Simulation summary

When substitutional gold (AuSi) in diamond cubic Si [Fd$\bar{3}$m] (net charge +1 e) is calculated with PBEsol (partly with r2SCAN force constants) + T-matrix (remark: not checked against measurements; rough, as its electronic state depends on the k-points; the force constants are rough; sensitive to a small gap between the defect's levels), the ν$_{res}$ for phonon scattering is 1.1 THz.
We ran r2SCAN+rVV10 on polar orthorhombic (Pca21) HfO2 with Sr on 3.12% of the cation sites and compensating vacancies on 1.56% of the O sites ((001) film at -3% biaxial strain, one quasi-random Hf31SrO63 cell, uniform polarization reversal through the tetragonal structure) (remark: not checked against measurements) and found that its ferroelectric switching barrier is 74.8 meV per formula unit, its energy offset of the reversed-polarization state from the starting state, without dopant migration is 42.9 meV per formula unit and its P$_{s}$ = ΔP/2 along the c axis is 56.8 μC/cm².